Simulation summary

We ran DFT-r2SCAN on SnGe (space group P3m1, #156) (at 1.5 GPa) and found that its lowest Γ-point phonon frequency excluding acoustic modes (imaginary reported as negative) is 36.22 cm⁻¹. When MnFe2Pt (space group R-3m, #166) is calculated with DFT-r2SCAN (remark: not the ground state), the lowest Γ-point phonon frequency excluding acoustic modes (imaginary reported as negative) is 75.14 cm⁻¹. We ran PET-OMAD-S (machine-learned potential) on RhPtCu4 (space group P4/mmm, #123) and found that its lowest Γ-point phonon frequency excluding acoustic modes (imaginary reported as negative) is 75.85 cm⁻¹. We ran DFT-r2SCAN on MgCd2Zn2S5 (space group Imm2, #44) (+1% biaxial strain in the (001) plane, other dimensions held) and found that its lowest Γ-point phonon frequency excluding acoustic modes (imaginary reported as negative) is 45.46 cm⁻¹. When vacancy-ordered double perovskite cesium hexabromostannate(IV) is calculated with DFT-r2SCAN, the lowest Γ-point phonon frequency excluding acoustic modes (imaginary reported as negative) is 33.16 cm⁻¹, the relative permittivity ε_r (electronic contribution, averaged over directions) is 3.194, the n_∞ (orientational average) is 1.787 and the n_e − n_o is 0.000. We ran Stillinger-Weber (force field) on CdZn3SeTe3 (space group R3m) and found that its lowest Γ-point phonon frequency excluding acoustic modes (imaginary reported as negative) is 41.64 cm⁻¹. When Pt5Ga (space group C2/m, #12) is calculated with MACE-MPA-0 (machine-learned potential), the lowest Γ-point phonon frequency excluding acoustic modes (imaginary reported as negative) is 38.56 cm⁻¹. When MgTiO3 (space group Pnma) (on the lattice of MgSiO3) is calculated with DFT-r2SCAN, the lowest Γ-point phonon frequency excluding acoustic modes (imaginary reported as negative) is -113.5 cm⁻¹. We ran MACE-MPA-0 (machine-learned potential) on K2TiNbO6 (space group Fm-3m, #225) and found that its lowest Γ-point phonon frequency excluding acoustic modes (imaginary reported as negative) is -160.7 cm⁻¹. When K2PbHfTe4 (space group P2/m) (at 0.5 GPa) is calculated with DFT-HSE06, the lowest Γ-point phonon frequency excluding acoustic modes (imaginary reported as negative) is 37.51 cm⁻¹. We ran DFT-PBEsol on Pt2CoAl3 (space group P4/mmm, #123) (-0.75% uniaxial strain along [110]) and found that its lowest Γ-point phonon frequency excluding acoustic modes (imaginary reported as negative) is 51.35 cm⁻¹. We ran r²SCAN+D3(BJ) on Cs3KRb2Au3Cl3 (space group Cm) and found that its lowest Γ-point phonon frequency excluding acoustic modes (imaginary reported as negative) is 28.63 cm⁻¹, its relative permittivity ε_r (electronic contribution, averaged over directions) is 3.037 and its n_∞ (orientational average) is 1.743. When Ba2Ga2TaNbO10 (space group P-1, #2) (-1.2% biaxial strain in the (001) plane) is calculated with DFT-PBEsol, the lowest Γ-point phonon frequency excluding acoustic modes (imaginary reported as negative) is 53.11 cm⁻¹, the relative permittivity ε_r (electronic contribution, averaged over directions) is 4.550 and the n_∞ (orientational average) is 2.133. We ran DFT-r2SCAN on ZnCd4S2Se3 (space group R3m, #160) and found that its lowest Γ-point phonon frequency excluding acoustic modes (imaginary reported as negative) is 25.19 cm⁻¹. When Ta4Zr2C3 (space group P31m, #157) is calculated with SevenNet-l3i5 (machine-learned potential), the lowest Γ-point phonon frequency excluding acoustic modes (imaginary reported as negative) is 121.8 cm⁻¹. When monoclinic wolframite scandium orthoniobate is calculated with DFT-r2SCAN, the lowest Γ-point phonon frequency excluding acoustic modes (imaginary reported as negative) is 140.1 cm⁻¹, the relative permittivity ε_r (electronic contribution, averaged over directions) is 4.982 and the n_∞ (orientational average) is 2.232.